First-principles data

At the DFT (r2SCAN) level, Ge substituting for Si at the Si(001)/SiO2 interface (dimer-containing model) (1.69×10¹⁴ cm⁻²) (remark: energies inside the oxide are probably several eV too high; an idealized interface; this method failed its lab check) shows an energy relative to the main interface site (in place of Si, in the interior of Si) of 0.07 eV, an energy relative to the main interface site (in place of Si, in the sixth atomic layer of Si) of 0.06 eV, an energy relative to the main interface site (in place of Si, in the third atomic layer of Si) of 0.05 eV, an energy relative to the main interface site (in place of Si, in the second atomic layer of Si) of 0.00 eV, an energy relative to the main interface site (in place of Si, in the first atomic layer of Si) of 0.78 eV and an energy relative to the main interface site (in place of Si, in the interior of SiO2) of 3.85 eV. At the hybrid DFT (HSE06) level, substitutional Te on Ge or Si sites at the Ge/Si(110) interface (1.59×10¹⁴ cm⁻²) shows an energy relative to the main interface site (in place of Si, in the interior of Si) of 0.21 eV, an energy relative to the main interface site (in place of Ge, in the first atomic layer of Ge) of 0.10 eV, an energy relative to the main interface site (in place of Ge, in the second atomic layer of Ge) of 0.00 eV and an energy relative to the main interface site (in place of Ge, in the interior of Ge) of -0.05 eV. At the hybrid DFT (HSE06) level, interfacial indium impurity on germanium lattice sites, TiGe2(010) on Ge(001) (1.24×10¹⁴ cm⁻²) (remark: the contact is strongly strained; an idealized interface; the same calculation in r2SCAN failed its lab check) shows an energy relative to the main interface site (in place of Ge, in the interior of Ge) of 0.96 eV, an energy relative to the main interface site (in place of Ge, in the third atomic layer of Ge) of 0.42 eV, an energy relative to the main interface site (in place of Ge, in the second atomic layer of Ge) of 0.00 eV, an energy relative to the main interface site (in place of Ge, in the first atomic layer of Ge) of 0.09 eV and an energy relative to the main interface site (in place of Ge, in the interior of TiGe2) of 0.53 eV. According to DFT (r2SCAN), Te in place of Ge or Si at the interface of Si0.5Ge0.5 on Si(110) (1.19×10¹⁴ per cm²) (remark: the alloy is an ordered stand-in) has an energy relative to the main interface site (in place of Ge, in the second atomic layer of Si0.5Ge0.5) of 0.02 eV, an energy relative to the main interface site (in place of Ge, in the interior of Si0.5Ge0.5) of 0.00 eV and an energy relative to the main interface site (in place of Si, in the interior of Si0.5Ge0.5) of 0.15 eV. At the DFT (r2SCAN) level, As substituting for Ge or Si at the CoSi2(001)/Si0.5Ge0.5(001) interface (1.62×10¹⁴ cm⁻²) (remark: a nearly equal site gives another shift; the contact is strongly strained; an idealized interface; this method failed its lab check) shows an energy relative to the main interface site (in place of Si, in the interior of Si0.5Ge0.5) of 0.81 eV, an energy relative to the main interface site (in place of Ge, in the interior of Si0.5Ge0.5) of 0.73 eV, an energy relative to the main interface site (in place of Ge, in the seventh atomic layer of Si0.5Ge0.5) of 0.67 eV, an energy relative to the main interface site (in place of Si, in the third atomic layer of Si0.5Ge0.5) of 0.44 eV, an energy relative to the main interface site (in place of Si, in the first atomic layer of Si0.5Ge0.5) of 0.07 eV and an energy relative to the main interface site (in place of Ge, in the first atomic layer of Si0.5Ge0.5) of 0.02 eV. According to hybrid DFT (HSE06), Bi substituting for N at the In0.25Ga0.75N/GaN(0001) heterointerface (2.85×10¹⁴ cm⁻²) has an energy relative to the main interface site (in place of N, in the interior of GaN) of 0.66 eV, an energy relative to the main interface site (in place of N, in the first atomic layer of In0.25Ga0.75N) of 0.00 eV and an energy relative to the main interface site (in place of N, in the interior of In0.25Ga0.75N) of 0.07 eV. According to DFT (r2SCAN), Si in place of Al, Ga or In at the interface of In0.5Al0.5As on In0.5Ga0.5As(001) (1.44×10¹⁴ per cm²) has an energy relative to the main interface site (in place of Ga, in the interior of In0.5Ga0.5As) of 0.08 eV, an energy relative to the main interface site (in place of In, in the interior of In0.5Ga0.5As) of -0.03 eV, an energy relative to the main interface site (in place of In, in the eighth atomic layer of In0.5Ga0.5As) of -0.03 eV, an energy relative to the main interface site (in place of Ga, in the fourth atomic layer of In0.5Ga0.5As) of 0.13 eV, an energy relative to the main interface site (in place of In, in the fourth atomic layer of In0.5Ga0.5As) of 0.00 eV and an energy relative to the main interface site (in place of Ga, in the second atomic layer of In0.5Ga0.5As) of 0.17 eV. According to hybrid DFT (HSE06), aluminum impurity on the Si site at a graded Si(001)/SiO2 interface (1.69×10¹⁴ cm⁻²) (remark: energies inside the insulator are largely the cost of charging the slab; an idealized interface; this method failed its lab check) has an energy relative to the main interface site (in place of Si, in the interior of Si) of 0.88 eV and an energy relative to the main interface site (in place of Si, in the first atomic layer of Si) of 0.00 eV. At the DFT (r2SCAN) level, La replacing Si at the interface between Si(110) and SiO2, abrupt interface structure (1.59×10¹⁴ cm⁻²) (remark: energies inside the insulator are largely the cost of charging the slab; an idealized interface; this method failed its lab check) shows an energy relative to the main interface site (in place of Si, in the interior of Si) of 2.99 eV, an energy relative to the main interface site (in place of Si, in the fifth atomic layer of Si) of 2.95 eV, an energy relative to the main interface site (in place of Si, in the third atomic layer of Si) of 2.52 eV, an energy relative to the main interface site (in place of Si, in the first atomic layer of Si) of 0.66 eV, an energy relative to the main interface site (in place of Si, in the interface) of 0.00 eV and an energy relative to the main interface site (in place of Si, in the interior of SiO2) of 2.81 eV. At the DFT (r2SCAN) level, Be in place of Ge at the interface of GaAs on Ge(001) (1.55×10¹⁴ per cm²) shows an energy relative to the main interface site (in place of Ge, in the interior of Ge) of 0.56 eV, an energy relative to the main interface site (in place of Ge, in the seventh atomic layer of Ge) of 0.57 eV, an energy relative to the main interface site (in place of Ge, in the third atomic layer of Ge) of 0.69 eV, an energy relative to the main interface site (in place of Ge, in the second atomic layer of Ge) of 0.71 eV and an energy relative to the main interface site (in place of Ge, in the first atomic layer of Ge) of 0.00 eV. According to hybrid DFT (HSE06), interfacial Co_Ni in NiSi(010)/Si(001) (1.69×10¹⁴ cm⁻²) (remark: an idealized interface; the same calculation in r2SCAN failed its lab check) has an energy relative to the main interface site (in place of Ni, in the second atomic layer of NiSi) of 0.04 eV, an energy relative to the main interface site (in place of Ni, in the third atomic layer of NiSi) of 0.00 eV and an energy relative to the main interface site (in place of Ni, in the interior of NiSi) of 0.09 eV. According to DFT (r2SCAN), substitutional As on the Si site at the C49-TiSi2(010)/Si(001) interface (1.69×10¹⁴ cm⁻²) (remark: the contact is strongly strained; an idealized interface; this method failed its lab check) has an energy relative to the main interface site (in place of Si, in the interior of Si) of 1.45 eV, an energy relative to the main interface site (in place of Si, in the sixth atomic layer of Si) of 1.31 eV, an energy relative to the main interface site (in place of Si, in the third atomic layer of Si) of 1.03 eV, an energy relative to the main interface site (in place of Si, in the first atomic layer of Si) of 0.59 eV, an energy relative to the main interface site (in place of Si, in the first atomic layer of C49-TiSi2) of 0.00 eV and an energy relative to the main interface site (in place of Si, in the interior of C49-TiSi2) of 1.40 eV. According to hybrid DFT (HSE06), P in place of Si at the interface of HfSi2(010) on Si(001) (1.69×10¹⁴ per cm²) (remark: the contact is strongly strained; an idealized interface; the same calculation in r2SCAN failed its lab check) has an energy relative to the main interface site (in place of Si, in the interior of Si) of 0.86 eV, an energy relative to the main interface site (in place of Si, in the third atomic layer of Si) of 0.55 eV, an energy relative to the main interface site (in place of Si, in the second atomic layer of HfSi2) of 0.15 eV, an energy relative to the main interface site (in place of Si, in the third atomic layer of HfSi2) of 0.00 eV and an energy relative to the main interface site (in place of Si, in the interior of HfSi2) of 0.20 eV. According to DFT (r2SCAN), S substituting for Si at the C54-TiSi2(111)/Si(001) interface (1.12×10¹⁴ cm⁻²) (remark: a lone dopant may differ; an idealized interface; this method failed its lab check) has an energy relative to the main interface site (in place of Si, in the interior of Si) of 1.83 eV, an energy relative to the main interface site (in place of Si, in the seventh atomic layer of Si) of 2.13 eV, an energy relative to the main interface site (in place of Si, in the third atomic layer of Si) of 0.68 eV, an energy relative to the main interface site (as an interstitial, in the interface) of 0.03 eV, an energy relative to the main interface site (in place of Si, in the first atomic layer of Si) of 0.06 eV and an energy relative to the main interface site (in place of Si, in the first atomic layer of C54-TiSi2) of 0.09 eV. At the hybrid DFT (HSE06) level, TiN(001)/Si(001) interface with Al substituted for Si (1.35×10¹⁴ cm⁻²) (remark: an idealized interface; the same calculation in r2SCAN failed its lab check) shows an energy relative to the main interface site (in place of Si, in the interior of Si) of 1.91 eV, an energy relative to the main interface site (in place of Si, in the third atomic layer of Si) of 1.17 eV and an energy relative to the main interface site (in place of Si, in the first atomic layer of Si) of 0.00 eV. At the DFT (r2SCAN) level, interfacial antimony impurity on silicon lattice sites, TiSi(010) on Si(110) (1.59×10¹⁴ cm⁻²) (remark: the contact is strongly strained; an idealized interface; this method failed its lab check) shows an energy relative to the main interface site (in place of Si, in the interior of Si) of 1.40 eV, an energy relative to the main interface site (in place of Si, in the fifth atomic layer of Si) of 1.31 eV, an energy relative to the main interface site (in place of Si, in the third atomic layer of Si) of 1.09 eV, an energy relative to the main interface site (in place of Si, in the second atomic layer of Si) of 0.74 eV, an energy relative to the main interface site (in place of Si, in the first atomic layer of Si) of 0.00 eV and an energy relative to the main interface site (in place of Si, in the interior of TiSi) of 2.34 eV.